DFT results

Within r²SCAN on r²SCAN+rVV10 geometries, a t-Hf0.5Zr0.5O2 (112) slab in vacuum (P42/nmc, 8 cation layers) (indexed on a 3.6 × 3.6 × 5.2 Å cell, Hf and Zr in alternate planes, with 2 H2O taken up on each face per 37 Å² cell) (remark: not checked against measurements) is found to have an energy of the crystal that it was cut from relative to the bulk monoclinic (P21/c) phase of 114.1 meV per cation. a c-ZrO2 (111) slab in vacuum (Fm-3m, 5 cation layers) (in-plane lattice relaxed, with areas as cut, bare, held to its symmetry) was studied in r²SCAN+rVV10 (remark: not checked against measurements), where its energy of the crystal that it was cut from relative to the bulk monoclinic (P21/c) phase equals 138.1 meV per cation. an isolated slab with 2 metal-atom layers built from bulk ferroelectric Pca21 HfO2 in the (001) orientation (polar axis c, 1×2 cell, with 1 × (O²⁻ added on the positive face and O²⁻ taken off on the negative face) per 52 Å² cell, faces named by its polarization as cut) was studied in HSE06 on r²SCAN+rVV10 geometries (remark: not checked against measurements), where its energy of the crystal that it was cut from relative to the bulk monoclinic (P21/c) phase equals 72.4 meV per cation.